Calculated properties

According to SevenNet-0 (machine-learned potential), Na2CN2 (space group #12) (remark: doubtful) has a mean atomic volume of 14 Å^3/atom.
According to r2SCAN, a (100) slab of intermetallic Rh6CoPt2 (~11 Å thick, indexed on the ordered crystal's axes, outermost Rh replaced by Ir) has a DOS within ~0.2 eV of E_F of 1.249 states/eV per atom, a spin polarisation in the vicinity of the Fermi level of 2.24 % and a highest spin magnetic moment among all atomic sites of 2.309 Bohr magnetons.
At the HSE06 level, the (110) surface of NbW3 (space group Fm-3m) (4.5 Å film) shows an E_vac − E_F of 4.5 eV.
At the OFR2 level, neutral antisite aluminum on the gallium sublattice (site 1 of 2) in GaAl2P3 (gallium aluminum phosphide) (space group #156) (48-atom supercell) shows a calculated largest E_g near the Fermi energy of 1.725 eV and a calculated E_gap (HOMO-LUMO) of 1.725 eV.